Simulation summary

* Pb2CdSSe2 (space group Imm2), (010) surface, 8.9 Å film: r²SCAN VBM depth below vacuum 4.60 eV